Simulation summary

r2SCAN, from the Fermi surface gives HfZr2O (C2/c, No. 15) a ⟨ω_p⟩ of 2.01 eV.

r2SCAN, from the Fermi surface predicts that Cu5Au4Al (P-1, No. 2) has a ⟨ω_p⟩ of 7.32 eV.

r2SCAN+rVV10, from the Fermi surface gives Nb2AlB6 (P6/mmm) a ⟨ω_p⟩ of 5.69 eV.

r2SCAN, from the Fermi surface gives Sc2RuIn (Fm-3m, No. 225) a ⟨ω_p⟩ of 4.50 eV.

r2SCAN, from the Fermi surface predicts that Hf4N3 (C2/m, No. 12) has a ⟨ω_p⟩ of 4.08 eV.

r2SCAN, from the Fermi surface predicts that Au2Cd3 (P-3m1) has a ⟨ω_p⟩ of 7.37 eV.

r2SCAN, from the Fermi surface predicts that Ti3Ru (Immm, No. 71) has a ⟨ω_p⟩ of 3.94 eV.

r2SCAN, from the Fermi surface predicts that TaZnAl (Amm2, No. 38) has a ⟨ω_p⟩ of 2.82 eV.

r2SCAN, from the Fermi surface gives GdCo3Si2 (Imma, No. 74) a ⟨ω_p⟩ of 2.48 eV.

r2SCAN, from the Fermi surface predicts that alpha-diplatinum silicide has a ⟨ω_p⟩ of 7.33 eV.

r2SCAN+rVV10, from the Fermi surface gives ordered RhIn0.75Ga0.25 (Im-3m, No. 229) a ⟨ω_p⟩ of 4.88 eV.

r2SCAN, from the Fermi surface gives Ti2TlC MAX phase a ⟨ω_p⟩ of 3.56 eV.

r2SCAN, from the Fermi surface predicts that Ba5InI4 (I4/m, No. 87) has a ⟨ω_p⟩ of 1.79 eV.

r2SCAN+rVV10, from the Fermi surface predicts that Ba2RhAu (P6_3/mmc, No. 194) has a ⟨ω_p⟩ of 1.94 eV.

r2SCAN, from the Fermi surface predicts that ScMoSi (P4/nmm) has a ⟨ω_p⟩ of 4.21 eV.

r2SCAN, from the Fermi surface predicts that Hf7N8 (P-1) has a ⟨ω_p⟩ of 4.90 eV.

r2SCAN+rVV10, from the Fermi surface gives Ca4GaSn3 (Pmm2, No. 25) a ⟨ω_p⟩ of 2.40 eV.

r2SCAN, from the Fermi surface predicts that Sr7Au5 (C2/m, No. 12) has a ⟨ω_p⟩ of 2.40 eV.

r2SCAN, from the Fermi surface predicts that CaHf3N4 (Cmmm) has a ⟨ω_p⟩ of 6.05 eV.

r2SCAN+rVV10, from the Fermi surface predicts that C11b Ti2Pd has a ⟨ω_p⟩ of 4.62 eV.

r2SCAN, from the Fermi surface gives Heusler Ni2HfAl (Fm-3m) a ⟨ω_p⟩ of 4.79 eV.

r2SCAN, from the Fermi surface predicts that ReRu3 (P6_3/mmc, No. 194) has a ⟨ω_p⟩ of 5.39 eV.

r2SCAN+rVV10, from the Fermi surface predicts that Pd5Te (C2/m, No. 12) has a ⟨ω_p⟩ of 4.19 eV.

r2SCAN, from the Fermi surface gives molybdenum triboride (MoB3) (R-3m, No. 166) a ⟨ω_p⟩ of 2.97 eV.